According to r2SCAN, a neutral Zn vacancy defect in zinc gallium oxide (Imma) (simulation box of 28 atoms) has an average outward relaxation of the first-neighbor shell around the defect of 0.081 Å and a largest host-atom relaxation distance of 0.103 Å.

At the r2SCAN level, a neutral Rb vacancy defect in Bi₂Ag₃Rb₂Cs (R3̄m) (simulation box of 32 atoms) shows an average outward relaxation of the first-neighbor shell around the defect of -0.061 Å and a largest host-atom relaxation distance of 0.780 Å.

At the r2SCAN level, a neutral Al vacancy defect (5-fold site) in Al₆PtBa (P4/mmm) (simulation box of 32 atoms) shows an average outward relaxation of the first-neighbor shell around the defect of 0.056 Å and a largest host-atom relaxation distance of 0.087 Å.

At the r2SCAN level, a neutral Ge-on-Sc antisite (8-fold site) in Sc₃Ge₄ (Cmcm) (simulation box of 42 atoms) shows an average outward relaxation of the first-neighbor shell around the defect of 0.021 Å and a largest host-atom relaxation distance of 0.406 Å.

At the r2SCAN level, a neutral Si vacancy (next to 4 Si) in GeSi2 (Pmna) (24-atom cell) shows an average outward relaxation of the first-neighbor shell around the defect of -0.563 Å and a largest host-atom relaxation distance of 2.055 Å.

At the r2SCAN level, a neutral Pt vacancy defect in Ni₅Pd₂Pt (Pmm2) (simulation box of 32 atoms) shows an average outward relaxation of the first-neighbor shell around the defect of -0.050 Å and a largest host-atom relaxation distance of 0.102 Å.

At the r2SCAN level, a neutral Au-on-Mg antisite in Mg2Pd9Au (P4/mmm) (24-atom cell) shows an average outward relaxation of the first-neighbor shell around the defect of 0.013 Å and a largest host-atom relaxation distance of 0.021 Å.

According to PBEsol, a neutral F vacancy (site 2 of 6) in Ag3SbF12 (P-1) (32-atom cell) has an average outward relaxation of the first-neighbor shell around the defect of -0.026 Å and a largest host-atom relaxation distance of 0.287 Å.

According to r2SCAN, a neutral Na-on-Li antisite in LiNaRb₂Te₂ (P4̄m2) (simulation box of 24 atoms) has an average outward relaxation of the first-neighbor shell around the defect of 0.096 Å and a largest host-atom relaxation distance of 0.096 Å.

At the r2SCAN level, a neutral Al-on-Sb antisite in Ga3AlP3Sb (Pmm2) (32-atom cell) shows an average outward relaxation of the first-neighbor shell around the defect of -0.090 Å and a largest host-atom relaxation distance of 0.211 Å.

According to r2SCAN, a neutral As-on-B antisite (site 1 of 5) in Ga₃B₅N₄As₄ (Cm) (simulation box of 32 atoms) has an average outward relaxation of the first-neighbor shell around the defect of 0.168 Å and a largest host-atom relaxation distance of 0.229 Å.

At the r2SCAN level, a neutral B-on-Pd antisite in PdRh₂MgB (P4/mmm) (simulation box of 30 atoms) shows an average outward relaxation of the first-neighbor shell around the defect of -1.122 Å and a largest host-atom relaxation distance of 1.197 Å.